According to DFT-r2SCAN, an O atom (bonded to 1 In, 2 Ga and 1 Zn; 2.99 Å from the defect) at interstitial H (charge +1; as a hydroxyl; nearest metals Ga at 2.4 Å, Ga at 2.6 Å, In at 2.8 Å, In at 3.1 Å and Zn at 3.3 Å) in InGaZnO<sub>4</sub> in a low-density amorphous state at 5.24 g/cm³ (remark: such values missed their lab check; a learned potential made the glass; includes a lasting rearrangement of the glass) has a ¹⁷O C_Q of -2.18 MHz and an electric field gradient asymmetry parameter of 0.28.

At the HSE06 on r2SCAN geometries level, an O atom (bonded to 1 Ga and 3 Zn; 3.04 Å from the defect) at interstitial H (charge +1; as a hydroxyl; nearest metals Ga at 2.4 Å, Zn at 2.5 Å, Zn at 2.6 Å, Zn at 2.8 Å and Ga at 2.9 Å) in amorphous Ga-Zn oxide (Ga:Zn = 1:2) (remark: such values missed their lab check; a learned potential made the glass; includes a lasting rearrangement of the glass; the sign means little, as η is near 1) shows a ¹⁷O C_Q of -2.40 MHz.

At the HSE06 on r2SCAN geometries level, an O atom (bonded to 2 Ga and 1 Zn; 3.78 Å from the defect) at interstitial H (charge +1; as a hydroxyl; nearest metals Ga at 2.4 Å, Ga at 2.5 Å, Zn at 2.8 Å, In at 3.4 Å and Zn at 3.5 Å) in amorphous In-Ga-Zn oxide (In:Ga:Zn = 1:3:6) (remark: such values missed their lab check; a learned potential made the glass) shows a ¹⁷O C_Q of 5.58 MHz.

At the DFT-r2SCAN level, an O atom (bonded to 4 Zn; 2.99 Å from the defect) at an O vacancy holding one H (charge +1; as H on metal; the missing O was bonded to 2 In and 2 Zn; nearest metals Zn at 2.0 Å, In at 2.1 Å, Zn at 2.1 Å, In at 2.5 Å and Zn at 2.9 Å) in a-In-Zn-O (cation ratio In:Zn = 1:2) (remark: such values missed their lab check; a learned potential made the glass) shows a ¹⁷O C_Q of 2.69 MHz and an electric field gradient asymmetry parameter of 0.23.

According to HSE06 on r2SCAN geometries, an O atom (bonded to 3 Ga at 1.86 to 1.87 Å) in amorphous In-Ga-Zn oxide (In:Ga:Zn = 3:2:1) (defect-free, quenched sample 5) (remark: such values missed their lab check; a learned potential made the glass) has a ¹⁷O C_Q of 5.82 MHz.

According to DFT-r2SCAN, an O atom (bonded to 3 Zn; 3.20 Å from the defect) at an O vacancy holding one H (charge +1; as H on metal; the missing O was bonded to 1 Ga and 2 Zn; nearest metals Ga at 1.7 Å, Zn at 2.0 Å, Zn at 2.2 Å, Zn at 2.9 Å and Zn at 3.8 Å) in a-Ga-Zn-O (cation ratio Ga:Zn = 1:1) (remark: such values missed their lab check; a learned potential made the glass) has a ¹⁷O C_Q of 5.32 MHz and an electric field gradient asymmetry parameter of 0.51.

According to DFT-r2SCAN, an O atom (bonded to 2 In, 1 Ga and 1 Zn at 1.88 to 2.41 Å) in amorphous 2:1:2 indium-gallium-zinc oxide (defect-free, quenched sample 7) (remark: such values missed their lab check; a learned potential made the glass) has a ¹⁷O C_Q of 2.77 MHz and an electric field gradient asymmetry parameter of 0.55.

According to HSE06 on r2SCAN geometries, an O atom (bonded to 4 In and 1 Zn; 3.06 Å from the defect) at interstitial H (charge +1; as a hydroxyl; nearest metals Zn at 2.4 Å, In at 2.6 Å, Zn at 2.7 Å, In at 2.7 Å and In at 2.8 Å) in a-In-Zn-O (cation ratio In:Zn = 5:1) (remark: such values missed their lab check; a learned potential made the glass) has a ¹⁷O C_Q of -2.06 MHz.

According to LAK on r2SCAN geometries, an O atom (bonded to 1 In, 2 Ga and 1 Zn; 2.47 Å from the defect) at interstitial H (charge +1; as a hydroxyl; nearest metals Zn at 2.4 Å, Ga at 2.4 Å, In at 2.4 Å, Zn at 2.6 Å and In at 2.7 Å) in amorphous 2:1:3 indium-gallium-zinc oxide (remark: such values missed their lab check; a learned potential made the glass; includes a lasting rearrangement of the glass) has a ¹⁷O C_Q of -3.33 MHz.

According to DFT-r2SCAN, an O atom (bonded to 4 In; 3.39 Å from the defect) at interstitial H (charge +1; as a hydroxyl; nearest metals In at 2.5 Å, In at 2.6 Å, In at 2.6 Å, In at 2.7 Å and In at 3.2 Å) in amorphous 10:1:1 indium-gallium-zinc oxide (remark: such values missed their lab check; a learned potential made the glass) has a ¹⁷O C_Q of -2.37 MHz and an electric field gradient asymmetry parameter of 0.64.

At the DFT-r2SCAN level, an O atom (bonded to 4 Ga; 2.57 Å from the defect) at interstitial H (charge -1; as H on metal; nearest metals Ga at 1.5 Å, Ga at 2.2 Å, Ga at 2.7 Å, Ga at 2.8 Å and Ga at 2.9 Å) in amorphous Ga2O3 (remark: such values missed their lab check; a learned potential made the glass; usually not the lowest form at this charge) shows a ¹⁷O C_Q of 2.35 MHz and an electric field gradient asymmetry parameter of 0.36.

At the HSE06 on r2SCAN geometries level, an O atom (bonded to 1 In and 3 Zn; 3.51 Å from the defect) at two interstitial H from a split H2 (charge 0; as one H on metal and a hydroxyl; the metals nearest to either H are Zn at 1.6 Å, Zn at 2.3 Å, Zn at 2.4 Å, Zn at 2.4 Å and Zn at 2.6 Å) in a-In-Zn-O (cation ratio In:Zn = 1:3) (remark: such values missed their lab check; a learned potential made the glass) shows a ¹⁷O C_Q of -2.31 MHz.